First-principles data

## intermetallic ZrPd<sub>14</sub>Au (P4/mmm), Zr<sub>Pd</sub><sup>×</sup> (site 5 of 5), 32-atom host supercell
HSE06 hybrid DFT results
DOS near E<sub>F</sub> (about ±0.4 eV): 0.503 states/eV per atom

## MnHgTe2 (R-3m), (11-20) surface, 5.7 Å film
DFT (PBEsol) results
DOS near E<sub>F</sub> (about ±0.2 eV): 0.490 states/eV per atom
electron spin polarization in an energy window around E<sub>F</sub>: 23.89 %
maximum site-projected spin moment: 3.547 Bohr magnetons

## intermetallic TaNi<sub>2</sub>Al<sub>5</sub> (I4/mmm)
DFT (PBEsol) results
calculated band gap E<sub>g</sub>: 0.0 eV

## BaCdOPo (P63mc), (11-20) surface, 8.9 Å film
r2SCAN meta-GGA results
ionisation energy: 4.7 eV

## molybdenum indium fluoride (MoInF<sub>6</sub>) (R-3), W<sub>Mo</sub>, 1/4 substitution
CAM-B3LYP results
calculated largest E<sub>g</sub> near the Fermi energy: 5.304 eV
calculated energy separation between the highest filled and lowest empty states: 5.304 eV
total magnetization of the cell: 6 Bohr magnetons
maximum site-projected spin moment: 2.023 Bohr magnetons

## WAs<sub>2</sub> (tungsten diarsenide) (C2/m), W<sub>i</sub><sup>×</sup>, supercell of 36 atoms, under tungsten-rich conditions
r2SCAN meta-GGA results
formation energy: 4.3 eV

## intermetallic Lu<sub>2</sub>Cu<sub>2</sub>In (P4/mbm), (100) facet, t<sub>film</sub> = 7.2 Å
r2SCAN meta-GGA results
average nearest-neighbor distance: 2.647 Å
slab thickness between the outermost nuclei: 5.859 Å
minimum distance between any two atoms: 2.459 Å

## intermetallic Sc<sub>4</sub>Ru<sub>3</sub>Co (I4/mmm), (100) facet, t<sub>film</sub> = 6.7 Å
HSE03 results
DOS near E<sub>F</sub> (about ±0.2 eV): 0.560 states/eV per atom
electron spin polarization in an energy window around E<sub>F</sub>: 3.79 %
maximum site-projected spin moment: 1.813 Bohr magnetons

## Cl3 F1 Rb2 V1 (Immm)
HSE06 hybrid DFT results
remark: not the ground state
calculated band gap E<sub>g</sub>: 3.2 eV

## intermetallic ScPtCu (I4mm)
DFT (PBEsol) results
DOS near E<sub>F</sub> (about ±0.2 eV): 0.528 states/eV per atom
average band velocity magnitude at E<sub>F</sub>: 4.339 10⁵ m/s
VRH shear modulus G: 38.00 GPa
modulus of elasticity (Hill average): 104.8 GPa
C11: 157.5 GPa
C12: 146.0 GPa

## cesium copper arsenide (CsCuAs) (C2/m), (010) facet, t<sub>film</sub> = 4.1 Å
r2SCAN meta-GGA results
surface formation energy: 0.6 J m-2

## ordered PbHgSe<sub>0.5</sub>S<sub>1.5</sub> (P3m1)
HSE06 hybrid DFT results
formation enthalpy: -0.4 eV/atom

## scheelite-type barium tungstate, Hf<sub>W</sub>, 1/4 substitution
DD-RSH-CAM results
remark: doubtful
calculated largest E<sub>g</sub> near the Fermi energy: 4.038 eV

## Cd4ZnS4Te (Imm2)
DFT (PBEsol) results
remark: doubtful
reciprocal of the direction-averaged inverse hole effective mass: 0.515 m0

## potassium lithium arsenide (KLi<sub>2</sub>As) (Pmmn), (100) facet, t<sub>film</sub> = 8.9 Å
DFT-LDA results
surface formation energy: 0.7 J m-2

## Pd9NiSn2 (P4/mmm), Cd substituting for Pd (site 2 of 4), 11.1% Cd
DFT (PBEsol) results
remark: doubtful
relative change in volume per atom: 3.298 %

## intermetallic Mo<sub>2</sub>RuCu (P4mm), (110) facet, t<sub>film</sub> = 4.5 Å
DFT (PBEsol) results
remark: doubtful
DOS near E<sub>F</sub> (about ±0.2 eV): 0.856 states/eV per atom

## intermetallic TaW<sub>2</sub>Mo (P4/mmm)
DFT (PBEsol) results
DOS near E<sub>F</sub> (about ±0.4 eV): 0.432 states/eV per atom

## PtAu3 (Pmmm), (110) surface, 4.6 Å film
r2SCAN meta-GGA results
DOS near E<sub>F</sub> (about ±0.2 eV): 0.621 states/eV per atom

## InAl3P3As (Pmm2), neutral P vacancy (site 3 of 3), 64-atom cell, from the pure elements
optB88-vdW results
remark: doubtful: it includes the strain energy of another functional's geometry
formation energy: 4.2 eV

## Ti2Ni (Fd-3m), Ge substituting for Ni, 1 in 8
SOGGA results
DOS near E<sub>F</sub> (about ±0.4 eV): 1.352 states/eV per atom

## Ca2InGaN2 (P4mm), Sn substituting for Ga, 1 in 4
r2SCAN meta-GGA results
remark: doubtful
DOS near E<sub>F</sub> (about ±0.4 eV): 0.101 states/eV per atom

## intermetallic Ag<sub>5</sub>Cu<sub>3</sub> (R3m)
DFT (PBEsol) results
V/N: 15 Å³/atom

## Ni5AgIn9 (P31m)
DFT (PBEsol) results
DOS near E<sub>F</sub> (about ±0.4 eV): 0.312 states/eV per atom

## NiS<sub>2</sub> (nickel disulfide) (Pnnm), (100) facet, t<sub>film</sub> = 18.1 Å
r2SCAN+rVV10 results
surface formation energy: 0.9 J m-2

## Mg3WN3 (Cmcm), (001) surface, 4.4 Å film
DFT (PBEsol) results
ionisation energy: 3.0 eV

## tin antimonide (Sn<sub>3</sub>Sb<sub>4</sub>) (P-43m), Sn<sub>i</sub><sup>×</sup>, supercell of 28 atoms, under antimony-rich conditions
HSE06 hybrid DFT results
remark: doubtful: it includes the strain energy of another functional's geometry
formation energy: 1.5 eV

## As1 In1 Se1 Zn1 (R3m), (11-20) facet, t<sub>film</sub> = 12.5 Å
HISS results
calculated band gap E<sub>g</sub>: 2.0 eV

## intermetallic Nb<sub>5</sub>Al (Cmmm), (010) facet, t<sub>film</sub> = 20.4 Å
DFT (PBEsol) results
surface formation energy: 2.7 J m-2

## sodium chromium fluoride (NaCrF<sub>6</sub>) (Fm-3m), (001) facet, t<sub>film</sub> = 4.1 Å
DFT-LDA results
net spin moment: 0.1 μ_B/atom

## MnNiN2 (I-42d), Pt substituting for Ni, 1 in 8
DFT (PBEsol) results
DOS near E<sub>F</sub> (about ±0.4 eV): 0.684 states/eV per atom

## copper cobalt bromide (Cu<sub>2</sub>CoBr<sub>4</sub>) (I-42m)
HSE06 hybrid DFT results
net spin moment: 0.4 μ_B/atom